Calculated properties

Task: estimate the EAM (force field) result for ZrFeNi6 (P4/mmm, no. 123).
Answer: shear modulus (VRH average) 62.48 GPa, E_VRH 166.1 GPa, C11 266.9 GPa, C12 71.85 GPa, C13 143.3 GPa and C33 209.1 GPa

Q: What does DFT-PBEsol give for Li7NbO6 (R3, no. 146)?
A: The directionally averaged hole effective mass (harmonic mean) is 1.208 m₀.